Simulation summary

formula, space group, system, functional, remark, result
AlTi, R-3m, -, DFT (LDA), -, electronic density of states near the Fermi level (within about 0.2 eV) 1.028 states/eV per atom; ⟨vF⟩ 3.099 10⁵ m/s; E − E(P-6m2) 65.82 meV atom⁻¹
SbFeO3, R3m, +3% uniaxial strain along [1-100], DFT (LDA), -, electronic density of states near the Fermi level (within about 0.2 eV) 0.679 states/eV per atom; spin polarisation of the electronic states near the Fermi level -69.37 %; largest on-site spin moment 2.168 μ_B; ΔE vs. the undeformed cell 4.701 meV atom⁻¹; uniaxial tensile stress (negative in compression) 4.572 GPa
Zr2HfCN2, Imm2, applied [010]–[100] shear of +5.4%, DFT-PBEsol, -, electronic density of states near the Fermi level (within about 0.2 eV) 0.280 states/eV per atom; ΔE vs. the undeformed cell 17.62 meV atom⁻¹; shear stress 8.614 GPa
InBNAs, P3m1, -, rev-vdW-DF2, doubtful, electronic density of states near the Fermi level (within about 0.2 eV) 0.319 states/eV per atom; ⟨vF⟩ 7.859 10⁵ m/s